With r²SCAN+rVV10, we obtain for defect chalcopyrite HgAl<sub>2</sub>Te<sub>4</sub> a modulus of elasticity in shear of 18 GPa and an E-modulus of 47 GPa.
Calculations on potassium mercury telluride (K<sub>5</sub>Hg<sub>2</sub>Te<sub>5</sub>) in C2/m, monoclinic with r²SCAN+rVV10 yield a modulus of elasticity in shear of 8 GPa and an E-modulus of 21 GPa.
With r2SCAN meta-GGA, we obtain for rock-salt lanthanum monoxide in Fm-3m, cubic a modulus of elasticity in shear of 66 GPa and an E-modulus of 170 GPa.
Calculations on Y4Ga2O in P21/m with r2SCAN meta-GGA yield a modulus of elasticity in shear of 31 GPa and an E-modulus of 79 GPa.